zinc-blende gallium monophosphide, tin substitutional on phosphorus (SnP), q = 0, S = 1/2, approximately C1 symmetry / DFT-HSE06 / total gallium spin population: 0.33 electrons / total phosphorus spin population: 0.39 electrons / total tin spin population: 0.28 electrons